Calculated properties

P63/mmc Mg(0001) on P63/mmc MoS2(0001) was studied in r²SCAN+rVV10 with HSE06 band edges (remark: this method failed a lab check: a barrier's change between two metals on one substrate), where its Schottky barrier Φn equals 0.485 eV and its Schottky barrier Φp equals 0.961 eV.
Within r²SCAN+rVV10, the Ru(0001) [P6_3/mmc]/KNO3(11-20) [R3m] interface (remark: this method failed a lab check: work of separation) is found to have an interface separation energy of 0.631 J m⁻².
Within r²SCAN+rVV10, the In4Se3(100) [Pnnm]/PaOBr3(10-1) [C2/m] interface is found to have an interface separation energy of 0.251 J m⁻², a minimum distance across the interface d_min of 2.79 Å and an interface dipole Δ of -0.924 eV.
Within r²SCAN+rVV10 with HSE06 band edges, GeTe(11-20) [R3m] grown on CdSnP2(101) [I-42d] is found to have a valence band lineup (GeTe measured from CdSnP2) of 1.20 eV and a conduction band lineup (GeTe measured from CdSnP2) of 0.710 eV.
Within DFT-HSE06, silver metasilicate (Ag2SiO3) in P2_12_12_1, orthorhombic is found to have a calculated band gap Eg of 2.03 eV.
Within DFT-r2SCAN, CdS(0001) contacted by Zr is found to have an interface energy of -1.98 J m⁻².
the junction between InGaSb (In fraction 0.1875) and In0.25Al0.75As0.5Sb0.5 (substrate: InAs0.875Sb0.125(001)) was studied in HSE06 + spin-orbit coupling, where its conduction band lineup (In0.25Al0.75As0.5Sb0.5 measured from In0.1875Ga0.8125Sb) equals 0.344 eV, its valence band lineup (In0.1875Ga0.8125Sb measured from In0.25Al0.75As0.5Sb0.5) equals 0.580 eV, its calculated bandgap of In0.1875Ga0.8125Sb equals 0.404 eV and its calculated bandgap of In0.25Al0.75As0.5Sb0.5 equals 1.33 eV.
F-43m ZnTe(110) on F-43m AlSb(110) was studied in r²SCAN+rVV10, where its interface separation energy equals 1.18 J m⁻², its minimum distance across the interface d_min equals 2.60 Å and its interface dipole Δ equals -0.0709 eV.